Computed values

Calculations on ScCu2GaO4 [P-3m1] (at 6 GPa) with GW (G0W0@PBE) yield a calculated minimum direct energy gap of 3.122 eV.